First-principles data

r2SCAN run on LaNa₂Ba (No. 123), in the unit cell of BaCa₂La finished: density of states within about 0.2 eV of the Fermi energy = 1.784 states/eV per atom, average Fermi velocity = 2.221 10⁵ m/s, Drude ħω_p (rms average over x, y and z) = 2.842 eV, in-plane Drude plasma frequency = 3.148 eV, free-carrier plasma energy in the c direction = 2.100 eV, orientation-averaged ρλ product = 17.42 10⁻¹⁶ Ω m²
N12-SX run on HfMoS3Te (P3m1) finished: density of states within about 0.2 eV of the Fermi energy = 0.329 states/eV per atom
r2SCAN run on PdCoTi₄ (No. 123) finished: density of states within about 0.2 eV of the Fermi energy = 0.664 states/eV per atom, near-EF spin polarization = 7.01 %, maximum site-projected spin moment = 1.247 Bohr magnetons
vdW-DF-C09 run on MoSi (P213) finished: density of states within about 0.2 eV of the Fermi energy = 0.680 states/eV per atom